Si(SiH3)3-Br + HF2⁻ (Si-Br cleavage in water, cluster model of halogen-etched Si), 3 added explicit waters, c(etchant) = 1 mol/L, along the associative path by ωB97M-V/C-PCM//B3LYP-D4 (remark: this method missed its lab check; the change with temperature is unreliable; rough, as its top isn't a saddle) => lg(k/s⁻¹) per bond from Eyring theory at 80 °C and c(etchant) = 1 mol/L 5.1
bare AlN(10-10), surface Al atom (bonded to 3 N, and to C of the adsorbate; 0.2 Å above the adsorbate-free surface's top heavy atom) beside reacted SiMe3(NMe2) (split into C4H12NSi (on Al and N) and CH3 (on Al)), coverage 1.08 per nm² by r2SCAN+rVV10 (remark: other products may be lower) => length of the shortest aluminum–nitrogen bond 1.90 Å, distance from Al to its farthest bonded N neighbor 2.00 Å, aluminum–carbon bond distance to the adsorbate 1.99 Å
atomic Cl adsorbed on GaAs(100)-(2×2), ending in As dimers with one H each, adsorbate loading of 0.78 per nm² by r2SCAN+rVV10 (remark: a bond of the surface opens) => deformation energy of the surface 2.75 eV, adsorbate-surface interaction energy E_int at the adsorbed geometry -4.92 eV, nonlocal dispersion contribution to the adsorption energy -0.09 eV, ZPE change on adsorption 0.03 eV, harmonic wavenumber of the highest-frequency adsorbate mode 214 1/cm
gas-phase dissociative electron attachment e⁻ + NEtMe → C2H5⁻ + NMe, parent molecule: ethylmethylaminyl radical by B2GP-PLYP-D3(BJ)//ωB97X-D3(BJ) (remark: not checked against measurements) => thermochemical reaction threshold ΔE(0 K) 3.35 eV